First-principles data

| compound | system | functional | remark | segregation energy from a substitutional site in bulk Ir (negative if bound) [eV] |
|---|---|---|---|---|
| Ta at the Σ9 (221)[1-10] symmetric tilt grain boundary in fcc Ir | substituting for Ir 3.7 Å from the boundary plane, one solute atom per 0.89 nm² | r2SCAN | this method missed its lab check | -0.27 |